| formula | case | method | remark | result |
|---|---|---|---|---|
| C solute occupying an interstice in the Σ3 (111)/[1-10] symmetric tilt GB of bcc Mo | one carbon atom for every 0.17 nm² of grain boundary, elongated normal to it at 0 K with transverse dimensions constrained, 30-site bicrystal of least width 4.5 Å, boundaries separated by 14 Å, strain based on the clean bicrystal's length, positive values tensile | PBEsol | not fully relaxed; a rearranged structure's, as it has already given way in part | normal stress σ_n (ε = 27.75%) 28.6 GPa; normal stress σ_n (ε = 28.5%) 28.4 GPa; normal stress σ_n (ε = 30%) 27.8 GPa |
| Σ3 (111)[1-10] symmetric tilt grain boundary in bcc W | tension ⊥ GB, T = 0 K, fixed lateral cell, 30-site bicrystal, min. width 4.5 Å, GB–GB distance 14 Å, E_cut 450 eV, ε vs. clean bicrystal length, tension > 0 | RPBE | - | normal stress σ_n (ε = 0%) -0.2 GPa; normal stress σ_n (ε = 3%) 10.2 GPa; normal stress σ_n (ε = 6%) 19.1 GPa; normal stress σ_n (ε = 9%) 26.4 GPa; normal stress σ_n (ε = 12%) 31.7 GPa; normal stress σ_n (ε = 15%) 35.6 GPa |
| Σ5 (310)[001] symmetric tilt grain boundary in fcc Ag | tension ⊥ GB, T = 0 K, fixed lateral cell, 40-site bicrystal, min. width 4.1 Å, GB–GB distance 13 Å, E_cut 450 eV, ε vs. clean bicrystal length, tension > 0 | PBEsol | - | normal stress σ_n (ε = 0%) 0.7 GPa; normal stress σ_n (ε = 3%) 4.1 GPa; normal stress σ_n (ε = 6%) 6.6 GPa; normal stress σ_n (ε = 9%) 8.6 GPa; normal stress σ_n (ε = 12%) 10.3 GPa; normal stress σ_n (ε = 13.5%) 11.0 GPa |
| Σ5 (210)[001] symmetric tilt grain boundary in fcc Cu | tension ⊥ GB, T = 0 K, fixed lateral cell, 30-site bicrystal, min. width 3.6 Å, GB–GB distance 12 Å, E_cut 520 eV, ε vs. clean bicrystal length, tension > 0 | RPBE | not fully relaxed | normal stress σ_n (ε = 18.75%) 10.4 GPa; normal stress σ_n (ε = 19.5%) 9.7 GPa; normal stress σ_n (ε = 21%) 10.0 GPa |
| Σ9 (221)[1-10] symmetric tilt grain boundary in CsCl-type NiAl | tension ⊥ GB, T = 0 K, fixed lateral cell, 56-site bicrystal, min. width 4.0 Å, GB–GB distance 14 Å, E_cut 450 eV, ε vs. clean bicrystal length, tension > 0 | RPBE | a lower structure of the boundary may exist | normal stress σ_n (ε = 18%) 18.1 GPa; normal stress σ_n (ε = 21%) 18.5 GPa |
| perfect crystal of fcc Ir | uniaxial extension normal to (111), 0 K, transverse dimensions held constant, no shearing, minimal periodic cell forbids slip, + = tension | r²SCAN | - | normal stress σ_n (ε = 18%) 53.6 GPa; normal stress σ_n (ε = 18.75%) 53.5 GPa; normal stress σ_n (ε = 19.5%) 53.3 GPa; normal stress σ_n (ε = 21%) 52.6 GPa; normal stress σ_n (ε = 24%) 50.2 GPa; normal stress σ_n (ε = 27%) 47.1 GPa |
| Σ5 (210)[001] symmetric tilt grain boundary in fcc Al | tension ⊥ GB, T = 0 K, fixed lateral cell, 32-site bicrystal, min. width 4.0 Å, GB–GB distance 15 Å, E_cut 450 eV, ε vs. clean bicrystal length, tension > 0 | RPBE | - | normal stress σ_n (ε = 18%) 8.8 GPa; normal stress σ_n (ε = 21%) 9.1 GPa; normal stress σ_n (ε = 22.5%) 9.4 GPa; normal stress σ_n (ε = 23.25%) 9.5 GPa |
| perfect crystal of CsCl-type IrAl | uniaxial extension normal to (111), 0 K, transverse dimensions held constant, no shearing, minimal periodic cell forbids slip, + = tension | r²SCAN | - | normal stress σ_n (ε = 30%) 36.6 GPa; normal stress σ_n (ε = 33%) 36.3 GPa; normal stress σ_n (ε = 36%) 35.8 GPa |
| Σ3 (111)[1-10] symmetric tilt grain boundary in fcc Rh | tension ⊥ GB, T = 0 K, fixed lateral cell, 12-site bicrystal, min. width 2.7 Å, GB–GB distance 13 Å, E_cut 450 eV, ε vs. clean bicrystal length, tension > 0 | RPBE | - | normal stress σ_n (ε = 14.25%) 32.9 GPa |